Computed values

## tetragonal Nb2VSi2 (P4/mbm, tetragonal)
SCAN results
heat of formation: -0.62 eV per atom

## cubic LaPd2Sb (Fm-3m, cubic)
DFT-PBEsol results
heat of formation: -0.79 eV per atom

## hexagonal SrNiCu4 (P-6m2, hexagonal)
DFT-r2SCAN results
heat of formation: -0.05 eV per atom

## hexagonal CdZn5 (P-62m, hexagonal)
RPA@r2SCAN results
remark: doubtful: it includes the strain energy of another functional's geometry
heat of formation: 0.04 eV per atom

## TaCoNi2Si5 (Imm2)
DFT (LDA) results
remark: doubtful: it includes the strain energy of another functional's geometry
heat of formation: -0.49 eV per atom

## tetragonal MgZn2S2Se (I4mm, tetragonal)
DFT-r2SCAN results
heat of formation: -0.96 eV per atom

## tetragonal Zr2VSb (P4/mmm, tetragonal)
SOGGA results
heat of formation: -0.33 eV per atom

## trigonal SnMoS2Se2 (P-3m1, trigonal)
r2SCAN+rVV10 results
heat of formation: -0.49 eV per atom

## Mg3Zn5S6Se2 (P3m1)
DFT-r2SCAN results
heat of formation: -1.17 eV per atom

## SnHg2ZnTe4 (P-4m2)
PET-MAD-S 1.6+D3(BJ) (machine-learned potential) results
heat of formation: -0.19 eV per atom

## tetragonal Cu2AuSn (P4/mmm, tetragonal)
MACE-MPA-0 (machine-learned potential) results
heat of formation: 0.00 eV per atom

## rhombohedral Ba2Rh2Zn (R-3m, rhombohedral)
vdW-DF-C09 results
remark: doubtful: it includes the strain energy of another functional's geometry
heat of formation: -0.20 eV per atom

## orthorhombic TaPd3Si5 (Imm2, orthorhombic)
DFT-PBEsol results
heat of formation: -0.23 eV per atom

## orthorhombic PbAl2SnO6 (Amm2, orthorhombic)
vdW-DF-cx results
heat of formation: -2.20 eV per atom

## orthorhombic Y4CSeS (Imma, orthorhombic)
WC results
remark: doubtful: it includes the strain energy of another functional's geometry
heat of formation: -1.36 eV per atom

## cubic Ir3Sn7 (Im-3m, cubic)
SevenNet-l3i5 (machine-learned potential) results
heat of formation: -0.27 eV per atom

## trigonal RuIr2Si2 (P-3m1, trigonal)
DFT-HSE06 results
heat of formation: -0.72 eV per atom

## rhombohedral VMo5ZrN7 (R3m, rhombohedral)
DFT-PBEsol results
heat of formation: -0.58 eV per atom

## rhombohedral ordered Mg0.4Cd0.6S0.6Te0.4 (R3m, rhombohedral)
DFT (LDA) results
remark: doubtful: it includes the strain energy of another functional's geometry
heat of formation: -0.74 eV per atom

## tetragonal ordered Sn0.5Ge0.5Te2 (P-42c, tetragonal)
DFT-HSE06 results
remark: doubtful: it includes the strain energy of another functional's geometry
heat of formation: -0.07 eV per atom

## hexagonal ZrScB4 (P6/mmm, hexagonal)
DFT-PBEsol results
heat of formation: -0.99 eV per atom

## tetragonal NbIr8 (I4/mmm, tetragonal)
SevenNet-0 (machine-learned potential) results
heat of formation: -0.23 eV per atom

## orthorhombic ordered ScTa0.5Nb0.5O4 (Pnc2, orthorhombic)
DFT-PBEsol results
heat of formation: -3.16 eV per atom

## orthorhombic ordered Ba0.5Ca0.5InBi2 (Imma, orthorhombic)
vdW-DF2 results
remark: doubtful: it includes the strain energy of another functional's geometry
heat of formation: -0.34 eV per atom